{"formula": "Br6PoTl2", "sg": "P21/c", "xc": "r²SCAN+rVV10", "n(Tl 6s) per atom summed over filled states": 2.0, "occupied Tl 6s band centre relative to the VBM [eV]": -3.22, "n(Tl 6p) per atom summed over filled states": 0.8, "n(Po 6p) per atom summed over filled states": 2.7, "n(Br 4p) per atom summed over filled states": 5.3, "occupied Br 4p band centre relative to the VBM [eV]": -1.50}
{"formula": "Al2BaPt3", "sg": "P6/mmm", "xc": "DFT-r2SCAN", "DOS at EF [per eV per atom]": 0.36}
{"formula": "AlC3Sc3", "sg": "Pmma", "xc": "DFT-r2SCAN", "Sc-3d N(EF) per eV per Sc atom": 0.37, "Al-3p N(EF) per eV per Al atom": 0.23, "C-2p N(EF) per eV per C atom": 0.13}
{"formula": "Cu4GaSr2Zn3", "sg": "P-4m2", "xc": "DFT-r2SCAN", "volume-normalized absorption cross section of a small nanosphere in water (400–700 nm) [μm²/μm³]": 25, "volume-normalized absorption cross section of a small nanosphere in water (700–1350 nm) [μm²/μm³]": 3.3}
{"formula": "Na2TiOS2", "sg": "P21/c", "xc": "DFT-r2SCAN", "n(Ti 3d) per atom summed over filled states": 2.4, "occupied Ti 3d band centre relative to the VBM [eV]": -2.62, "n(O 2p) per atom summed over filled states": 4.9, "occupied O 2p band centre relative to the VBM [eV]": -3.65, "n(S 3p) per atom summed over filled states": 5.0, "occupied S 3p band centre relative to the VBM [eV]": -1.07}
{"formula": "BaIn6Ni4", "sg": "I-42m", "xc": "DFT-r2SCAN", "formation enthalpy [eV per atom]": -0.26}
{"formula": "CoHfKSe3", "sg": "P21/m", "xc": "DFT-r2SCAN", "formation energy relative to the convex hull [meV/atom]": 0.0, "cohesive energy (E_coh) [eV per atom]": 4.50, "density ρ [g cm⁻³]": 5.73, "energy of formation including the spin-orbit interaction [eV per atom]": -1.243}
{"formula": "Ga2S2Te", "sg": "Cc", "xc": "r²SCAN+rVV10 shifted to the HSE06 gap", "calculated excess of the optical onset over the energy gap [eV]": 0.06, "direct absorption edge (α = 10 μm⁻¹) [eV]": 3.20, "coefficient of direct absorption for 589 nm light [per μm]": 0.00, "ideal solar cell efficiency η (thickness L = 0.5 μm, direct absorption) [%]": 10.3}
{"formula": "C2ScV", "sg": "P63/mmc", "xc": "DFT-r2SCAN", "n(Sc 3d) per atom summed over filled states": 1.9, "EF-referenced center of mass of the occupied Sc 3d partial DOS [eV]": -3.17, "n(V 3d) per atom summed over filled states": 3.8, "EF-referenced center of mass of the occupied V 3d partial DOS [eV]": -3.16, "n(C 2p) per atom summed over filled states": 3.3, "EF-referenced center of mass of the occupied C 2p partial DOS [eV]": -4.80}
{"formula": "Al4Co3Zn", "sg": "P4/mmm", "xc": "DFT-r2SCAN", "unscreened free-electron (Drude) plasma energy [eV]": 3.76, "minimum principal-axis bare plasma energy ħω_p,min [eV]": 1.96, "lowest-energy plasmon [eV]": 19.06, "solar absorptance αs (opaque) [%]": 42, "light transmittance τv of a 10 nm layer [%]": 22, "hyperbolic window width [eV]": 0.00}
{"formula": "K3Bi5Cu2S10", "sg": "Pnnm", "xc": "DFT-HSE06", "calculated smallest direct gap [eV]": 1.58, "calculated energy gap including spin-orbit interaction [eV]": 1.12, "calculated smallest same-k valence-to-conduction gap with SOC [eV]": 1.12}
{"formula": "AcCuOS", "sg": "P4/nmm", "xc": "DFT-r2SCAN", "conduction-band density-of-states effective mass [m_0]": 0.56, "effective density of states in the conduction band at 300 K [cm⁻³]": 1e+19, "E_CB2 − E_CB1 [eV]": 0.11, "mh [m_0]": 1.3, "density of states effective mass of holes [m_0]": 2.8, "effective density of states in the valence band at 300 K [cm⁻³]": 1.2e+20}
{"formula": "NbO3Sr", "sg": "R-3c", "xc": "DFT-r2SCAN", "unscreened free-electron (Drude) plasma energy [eV]": 4.69, "lowest-energy plasmon [eV]": 2.22, "energy width of the transparent range above the plasmon [eV]": 2.75, "plasmonic quality factor −ε1/ε2 at 633 nm": 3.3, "solar absorptance αs (opaque) [%]": 37, "light transmittance τv of a 10 nm layer [%]": 96}
{"formula": "AuBaBi2", "sg": "Cmcm", "xc": "r²SCAN+rVV10", "mean Bader charge on barium atoms [e]": 1.31, "mean Bader charge on gold atoms [e]": -0.79, "mean Bader charge on bismuth atoms [e]": -0.26}
{"formula": "NaCuPaS3", "sg": "Cmcm", "xc": "DFT-r2SCAN", "electron effective mass m* [m_0]": 5.10}
{"formula": "B2CrFe3", "sg": "Fmm2", "xc": "DFT-r2SCAN", "volume dependence of the magnetic moment, ∂ln m/∂ln V": 1.41, "bulk modulus B [GPa]": 229}